Calculated properties

Within r2SCAN on HSE06 geometries, the (Ta_Zr–Va_O) defect complex in m-ZrO₂ (charge 0, spin 1/2, on the O site with 4 Zr at a mean 2.21 Å, about C1 symmetry, nucleus: O with 3 Zr at 2.16 to 2.27 Å and 1 Ta at 2.22 Å, 2.22 Å from the atom with the most spin) (remark: in a test radical the isotropic part was over 25% off the all-electron value) is found to have an a_iso(¹⁷O) of -3.44 MHz and a ¹⁷O dipolar hyperfine coupling T (A∥ = a_iso + 2T) of -2.75 MHz.
interfacial Mo in the Ir(111)/Si₃N₄(0001) coincidence interface (beta polymorph of Si₃N₄) (most stable site, one solute atom per 1.60 nm², matched at 25:3 surface cells, rotated by 30°, Si3N4 strained by 3.2% and 3.2%) was studied in r2SCAN meta-GGA (remark: an idealized interface, with no sites tried inside the Si3N4), where its d_min(Mo-N) at the Mo solute equals 2.00 Å, its d_min(Mo-Ir) at the Mo solute equals 2.58 Å, its d_min(Mo-Si) at the Mo solute equals 2.72 Å, its atoms-in-molecules (AIM) charge of the Mo solute atom equals 1.40 e, its magnetic moment of the Mo solute (Hirshfeld) equals 0.00 Bohr magnetons and its Voronoi volume of the Mo solute equals 13.9 Å3.
I adsorbed on clean Ir(100), coverage 3.4 nm⁻² (1.18 nm² cell) was studied in rev-vdW-DF2//r2SCAN+rVV10 (remark: r2SCAN+rVV10 missed its lab check on level shifts), where its electron work function equals 4.15 eV and its change in work function from the unmodified surface equals -1.66 eV.
An O atom (bonded to 3 Pd of the surface) of adsorbed atomic O on pristine Pd(111) (coverage 0.95 per nm²) was studied in RPBE ΔSCF on r2SCAN+rVV10 geometries, where its O 1s core-level binding energy (CLBE, Fermi-level reference, aligned to one measured peak) equals 529.59 eV.
Within r2SCAN on HSE06 geometries, the point defect Mn_Ge in Ge-I (at the measured lattice, charge -1, spin 2, about Cs symmetry, nucleus: Ge with 4 Ge at 2.43 to 2.45 Å, 4.04 Å from the atom with the most spin) is found to have a spin density integrated over the atom's Voronoi cell of 0.009 electrons.
Within rev-vdW-DF2, the band of the symmetric N-C stretch of CH3 bonded to N (mixed with the torsion of OH bonded to Si; the lower in wavenumber of 2 such; one mode per cell) at the reacting site after the step O-SiMe3* + SiH(NMe2)3 → O-SiH(NMe2)2* + SiMe3(NMe2) (earlier: SiMe3(NMe2) binds at O-H and loses NMe2 as HNMe2) on α-cristobalite SiO₂(101) with a single-silanol density of 4.9 nm⁻² (1.6 nm² cell) (remark: such values missed their lab check in r2SCAN+rVV10; the product may have lower forms) is found to have a harmonic frequency ω of 927 cm^-1.
Within rev-vdW-DF2, the band of the bend of CH bonded to two C and two Ta (mixed with the C-C stretch of CH bonded to two C and Ta; the highest in wavenumber of 9 such; one mode per cell) at the reacting site after the step RuCp2 → Ru(C5H5)* + C5H5* on bare Ta(110) (1.2 nm² cell) (remark: such values missed their lab check in r2SCAN+rVV10; the product may have lower forms) is found to have a harmonic frequency ω of 1284 cm^-1.
Within ωB97M-V/SMD//B3LYP-D4, the breaking of the Si-Si bond by HF₂⁻ in aqueous solution (silicon below its native oxide modeled as the cluster Si(OSiH₃)(SiH₃)₂-SiH₃) (3 further explicit waters, etchant at 1 mol/L, associative path) (remark: this method missed its lab check) is found to have an electronic part (gas phase) of the Gibbs activation barrier at 25 °C of -49.5 kJ/mol, an implicit-solvent correction to the activation free energy at 25 °C of 63.9 kJ/mol, a ΔZPE‡ at 25 °C of 4.9 kJ/mol, a ΔH‡_thermal (25 °C, excl. ZPE) of 0.8 kJ/mol and an entropic component of the activation free energy (−TΔS, 25 °C) of 54.1 kJ/mol.
The removal of one surface atom as H2O(g) on hydroxylated (111) face of MgO carrying 13.1 bridge-bonded OH groups per square nanometer, onto which 1.1 HCl per square nanometer have been adsorbed (0.92 nm² cell) was studied in r2SCAN+rVV10 (remark: not checked against measurements; an upper bound), where its ΔE_removal at the most favorable site found, with any ligands drawn from the surface equals 0.70 eV.
gaseous c-Si5H10 (name: cyclopentasilane) was studied in binary-encounter-Bethe (BEB) theory on G0W0 levels//ωB97X-D3(BJ) (remark: this method missed its lab check), where its maximum total EI cross section equals 22.5 Å².
Within HSE06 hybrid DFT, an O vacancy with added F near the interface of amorphous HfO2 on amorphous Al2O3 (1.9 Å into the amorphous HfO2 from interface 1) (remark: one site in one model; a metastable level; a nearby site is lower; a lower state of another sort isn't counted; this method missed its lab check) is found to have a thermodynamic transition level ε(+1/0) relative to the valence band maximum of amorphous HfO₂ of 4.49 eV.
The point defect Ca_Al in rhombohedral LaAlO₃ was studied in r2SCAN with HSE06 band edges (remark: a further charge may be stable; this method missed its lab check), where its q_max (stable charge states) equals 0.00 e and its lower limit of the stable charge states equals -1 e.
Within rev-vdW-DF2, the band of the scissor of NH2 bonded to Si (one mode per cell) at the reacting site before the step N-HfCl2(NH2)* + NH3 → N-HfCl(NH2)2* + HCl (earlier: HfCl4 binds at N-H and loses Cl as HCl, then NH3 replaces the grafted group's Cl with NH2, releasing HCl) on β-Si₃N₄(0001) surface terminated with 6.0 NH₂ and 6.0 NH per nm² (1.5 nm² cell) (remark: such values missed their lab check in r2SCAN+rVV10) is found to have a harmonic frequency ω of 1553 cm^-1.
Within PBEsol on rescaled r2SCAN geometries, O trapped at a vacancy of Ta in TaSi2 [P6222] (O next to 3 Si, including the vacancy's formation, O taken from H2O with release of H2, removed Ta referred to the pure element) (remark: not checked against measurements) is found to have a solution energy without ZPE correction of 4.04 eV and an impurity solution energy after r2SCAN zero-point correction of 3.82 eV.
Within RPBE ΔSCF on r2SCAN+rVV10 geometries, a C atom (bonded to 3 H and C; one of 2 alike) of intact adsorbed AlMe2(OiPr) on clean NiSi(010) (Pnma setting, b the shortest axis) (coverage 0.44 per nm²) (remark: not checked against measurements; the thin slab distorts; the surface is metastable, as it has a lower form; at best metastable, as a reacted form is lower) is found to have a core-level C 1s binding-energy shift (relative to C bonded to 3 H and C in gaseous AlMe2(OiPr), after adding the adsorbate-free surface's work function) of -0.63 eV.
A Zr atom (bonded to 1 H at 2.03 Å and 6 O at 2.07 to 2.50 Å; bonded to the added H; 1.4 Å into the orthorhombic Hf0.5Zr0.5O2 from the interface) at an O vacancy with added 2 H (charge +2; 0.7 Å into the amorphous SiO2 from the interface) in a stack of orthorhombic Hf₀.₅Zr₀.₅O₂(100)/amorphous SiO₂ stack was studied in PBEsol ΔSCF on HSE06 geometries (remark: atoms' shifts narrowly missed their lab check; one small model of the interface; the alloy is an ordered stand-in; includes a wider rearrangement of the stack), where its Zr 3d core-level binding-energy shift relative to the mean line inside the defect-free orthorhombic Hf₀.₅Zr₀.₅O₂ equals 0.68 eV, its initial-state part of the Zr 3d shift relative to the mean line inside the orthorhombic Hf₀.₅Zr₀.₅O₂ without the defect equals 0.71 eV and its screening part of the Zr 3d XPS chemical shift, measured from the mean line position within the orthorhombic Hf₀.₅Zr₀.₅O₂ with the defect absent equals -0.03 eV.